Q: What does LDA give for O-substituted wurtzite AlN (anion-site fraction 6.25%) with compensating cation vacancies (cation-site fraction 2.08%) (epitaxial (0001) film, in-plane biaxial strain of +1%, Al47N45O3 supercell) (remark: not checked against measurements)?
A: The longitudinal acoustic velocity along c (open circuit) is 10.49 km s⁻¹.

Q: What does r2SCAN give for wurtzite ZnO containing 50 at.% magnesium relative to total cations ((0001) film, +1% biaxial strain, one Zn24Mg24O48 SQS) (remark: not checked against measurements)?
A: The longitudinal acoustic velocity along c (open circuit) is 6.82 km s⁻¹.

Task: estimate the PBEsol result for wurtzite GaN containing 4.17 at.% boron relative to total cations ((0001) film, +2% biaxial strain, one Ga46B2N48 SQS) (remark: not checked against measurements).
Answer: longitudinal acoustic velocity along c (open circuit) 7.84 km s⁻¹

Task: estimate the r2SCAN result for w-AlN with Mg at 6.25% of the metal sites and charge-balancing vacancies at 2.08% of the N sites (zero external stress, random alloy modelled by one Al45Mg3N47 SQS).
Answer: longitudinal acoustic velocity along c (open circuit) 10.77 km s⁻¹

Q: What does LDA give for wurtzite ZnO containing 33.3 at.% magnesium relative to total cations ((0001) film, -3% biaxial strain, one Zn32Mg16O48 SQS) (remark: not checked against measurements)?
A: The longitudinal acoustic velocity along c (open circuit) is 7.59 km s⁻¹.

Task: estimate the LDA result for wurtzite-type Al0.75Sc0.25N doped with hafnium on 4.17% of the cation sites and carbon on 4.17% of the anion sites (zero external stress, random alloy modelled by one Al34Sc12Hf2C2N46 SQS).
Answer: longitudinal acoustic velocity along c (open circuit) 8.35 km s⁻¹

Q: What does LDA give for wurtzite Al0.83Sc0.17N containing 16.7 at.% yttrium relative to total cations (zero external stress, random alloy modelled by one Al32Sc8Y8N48 SQS)?
A: The longitudinal acoustic velocity along c (open circuit) is 8.22 km s⁻¹.

Task: estimate the PBEsol result for Ca-Zr co-doped wurtzite GaN with 12.5% Ca and 12.5% Zr on the cation sites (zero external stress, random alloy modelled by one Ga36Ca6Zr6N48 SQS) (remark: not checked against measurements).
Answer: longitudinal acoustic velocity along c (open circuit) 6.71 km s⁻¹

Q: What does r2SCAN give for wurtzite GaN containing 20.8 at.% scandium relative to total cations (zero external stress, random alloy modelled by one Ga38Sc10N48 SQS) (remark: not checked against measurements)?
A: The longitudinal acoustic velocity along c (open circuit) is 7.50 km s⁻¹.

Task: estimate the LDA result for Mg-Zr co-doped wurtzite AlN with 8.33% Mg and 8.33% Zr on the cation sites ((0001) film, +2% biaxial strain, one Al40Mg4Zr4N48 SQS) (remark: not checked against measurements).
Answer: longitudinal acoustic velocity along c (open circuit) 9.15 km s⁻¹

Q: What does r2SCAN give for Ca-Hf co-doped wurtzite Al0.67Sc0.33N with 2.08% Ca and 2.08% Hf on the cation sites (zero external stress, random alloy modelled by one Al30Sc16HfCaN48 SQS)?
A: The longitudinal acoustic velocity along c (open circuit) is 8.45 km s⁻¹.

Q: What does PBEsol give for wurtzite GaN with La on 33.3% of the cation sites ((0001) film at 0% biaxial strain, one quasi-random Ga32La16N48 cell) (remark: not checked against measurements)?
A: The longitudinal acoustic velocity along c (open circuit) is 5.72 km s⁻¹.

Task: estimate the PBEsol result for Mg-Si co-doped wurtzite AlN with 16.7% Mg and 16.7% Si on the cation sites ((0001) film, +2% biaxial strain, one Al32Mg8Si8N48 SQS) (remark: not checked against measurements).
Answer: longitudinal acoustic velocity along c (open circuit) 9.93 km s⁻¹

Q: What does r2SCAN+rVV10 give for wurtzite ZnO containing 8.33 at.% beryllium relative to total cations ((0001) film, +1% biaxial strain, one Zn44Be4O48 SQS) (remark: not checked against measurements)?
A: The longitudinal acoustic velocity along c (open circuit) is 6.51 km s⁻¹.

Task: estimate the PBEsol result for wurtzite Al0.75Sc0.25N containing 25 at.% gallium relative to total cations (zero external stress, random alloy modelled by one Al24Sc12Ga12N48 SQS).
Answer: longitudinal acoustic velocity along c (open circuit) 8.28 km s⁻¹

Q: What does r2SCAN give for wurtzite-type GaN doped with magnesium on 4.17% of the cation sites and oxygen on 4.17% of the anion sites (zero external stress, random alloy modelled by one Ga46Mg2N46O2 SQS) (remark: not checked against measurements)?
A: The longitudinal acoustic velocity along c (open circuit) is 8.05 km s⁻¹.

Q: What does HSE06 give for wurtzite-type AlN with yttrium on 16.7% of the cation sites, filling adjoining basal planes sequentially (Al40Y8N48 supercell, zero stress)?
A: The longitudinal acoustic velocity along c (open circuit) is 9.40 km s⁻¹.

Q: What does r2SCAN give for Li-Ti co-doped wurtzite AlN with 4.17% Li and 8.33% Ti on the cation sites (zero external stress, random alloy modelled by one Al42Ti4Li2N48 SQS)?
A: The longitudinal acoustic velocity along c (open circuit) is 10.36 km s⁻¹.

Q: What does HSE06 give for wurtzite GaN with Mg on 16.7% of the cation sites and Ta on 8.33% of the cation sites (stress-free, one quasi-random Ga36Mg8Ta4N48 cell) (remark: not checked against measurements)?
A: The longitudinal acoustic velocity along c (open circuit) is 7.31 km s⁻¹.

Q: What does HSE06 give for wurtzite AlN co-doped with 12.5% Mg and 12.5% Hf on the cation sublattice, with the dopants restricted to every other basal plane (Al36Mg6Hf6N48 supercell, zero stress)?
A: The longitudinal acoustic velocity along c (open circuit) is 8.50 km s⁻¹.

Task: estimate the LDA result for wurtzite AlN with Gd on 41.7% of the cation sites (stress-free, one quasi-random Al28Gd20N48 cell).
Answer: longitudinal acoustic velocity along c (open circuit) 6.24 km s⁻¹

Q: What does PBEsol give for wurtzite GaN containing 33.3 at.% indium relative to total cations ((0001) film, +3% biaxial strain, one Ga32In16N48 SQS) (remark: not checked against measurements)?
A: The longitudinal acoustic velocity along c (open circuit) is 6.63 km s⁻¹.

Q: What does r2SCAN give for Zn-Si co-doped wurtzite AlN with 8.33% Zn and 8.33% Si on the cation sites ((0001) film, +3% biaxial strain, one Al40Zn4Si4N48 SQS) (remark: not checked against measurements)?
A: The longitudinal acoustic velocity along c (open circuit) is 10.00 km s⁻¹.

Q: What does PBEsol give for wurtzite Al0.67Sc0.33N containing 8.33 at.% lutetium relative to total cations (zero external stress, random alloy modelled by one Al28Sc16Lu4N48 SQS)?
A: The longitudinal acoustic velocity along c (open circuit) is 7.43 km s⁻¹.

Q: What does r2SCAN+rVV10 give for wurtzite ZnO with Ca on 33.3% of the cation sites (stress-free, one quasi-random Zn32Ca16O48 cell) (remark: not checked against measurements)?
A: The longitudinal acoustic velocity along c (open circuit) is 5.87 km s⁻¹.

Q: What does HSE06 give for Sr-Ti co-doped wurtzite GaN with 8.33% Sr and 8.33% Ti on the cation sites (zero external stress, random alloy modelled by one Ga40Sr4Ti4N48 SQS) (remark: not checked against measurements)?
A: The longitudinal acoustic velocity along c (open circuit) is 7.41 km s⁻¹.

Q: What does LDA give for wurtzite-type Al0.67Sc0.33N doped with beryllium on 4.17% of the cation sites and oxygen on 4.17% of the anion sites (zero external stress, random alloy modelled by one Al30Sc16Be2N46O2 SQS)?
A: The longitudinal acoustic velocity along c (open circuit) is 8.50 km s⁻¹.

Q: What does r2SCAN+rVV10 give for wurtzite GaN containing 41.7 at.% lanthanum relative to total cations (zero external stress, random alloy modelled by one Ga28La20N48 SQS) (remark: not checked against measurements)?
A: The longitudinal acoustic velocity along c (open circuit) is 5.48 km s⁻¹.

Q: What does PBEsol give for cerium-doped wurtzite Zn0.67Mg0.33O (4.17% of the cation sites) with 4.17% compensating cation vacancies (zero external stress, random alloy modelled by one Zn28Mg16Ce2O48 SQS) (remark: not checked against measurements)?
A: The longitudinal acoustic velocity along c (open circuit) is 5.57 km s⁻¹.

Task: estimate the r2SCAN+rVV10 result for wurtzite ZnS with Mg on 8.33% of the cation sites (stress-free, one quasi-random Zn44Mg4S48 cell) (remark: not checked against measurements).
Answer: longitudinal acoustic velocity along c (open circuit) 6.11 km s⁻¹

Q: What does LDA give for wurtzite BeO containing 25 at.% magnesium relative to total cations (zero external stress, random alloy modelled by one Be36Mg12O48 SQS) (remark: not checked against measurements)?
A: The longitudinal acoustic velocity along c (open circuit) is 10.49 km s⁻¹.

Task: estimate the LDA result for titanium-doped wurtzite GaN (12.5% of the cation sites) with 4.17% compensating cation vacancies (zero external stress, random alloy modelled by one Ga40Ti6N48 SQS) (remark: not checked against measurements).
Answer: longitudinal acoustic velocity along c (open circuit) 7.53 km s⁻¹